PBEsol predicts that HfSi₅C₆ (R3) has a lowest zone-center optical phonon frequency (negative if imaginary) of 121.0 cm-1, an orientationally averaged electronic relative permittivity εr,∞ of 8.750, a n_avg (long-wavelength limit, mean over directions) of 2.958 and a birefringence Δn (ne − no) of 0.094. r²SCAN predicts that Ag₂SiS₃ (Cc) (-3% uniaxial strain along [010]) has a lowest zone-center optical phonon frequency (negative if imaginary) of 26.08 cm-1, an orientationally averaged electronic relative permittivity εr,∞ of 6.290 and a n_avg (long-wavelength limit, mean over directions) of 2.508. r2SCAN+rVV10 predicts that germanium monosulfide (P3m1) (+2% biaxial strain in the (0001) plane) has a lowest zone-center optical phonon frequency (negative if imaginary) of 234.2 cm-1. PBEsol gives In₂B₂P₃Sb (R3m) a lowest zone-center optical phonon frequency (negative if imaginary) of 40.87 cm-1. PBEsol gives ZnGdPtGe2 (I-4m2) a lowest zone-center optical phonon frequency (negative if imaginary) of 20.16 cm-1. r²SCAN gives AgCd₂GaTe₄ (I4̄2m) (+0.5% biaxial strain in the (001) plane) a lowest zone-center optical phonon frequency (negative if imaginary) of 32.54 cm-1. BEEF-vdW gives SrGaAs (P3m1) a lowest zone-center optical phonon frequency (negative if imaginary) of 109.6 cm-1. PBEsol predicts that Cd3SnSe4 (I-42m) has a lowest zone-center optical phonon frequency (negative if imaginary) of 31.99 cm-1, an orientationally averaged electronic relative permittivity εr,∞ of 8.407 and a n_avg (long-wavelength limit, mean over directions) of 2.900. PET-OMat-S (machine-learned potential) gives SnZn3Se4 (R3m) a lowest zone-center optical phonon frequency (negative if imaginary) of 11.21 cm-1. r²SCAN gives ordered Zr₀.₂₅Ti₀.₇₅S₂ (R3̄m) (remark: doubtful) a lowest zone-center optical phonon frequency (negative if imaginary) of -88.51 cm-1. PET-OMat-S (machine-learned potential) gives Li4CaN2 (R-3m) a lowest zone-center optical phonon frequency (negative if imaginary) of -114.6 cm-1. r2SCAN+D3(BJ) predicts that InCl3 (R-3) (at 3 GPa) has a lowest zone-center optical phonon frequency (negative if imaginary) of 68.34 cm-1.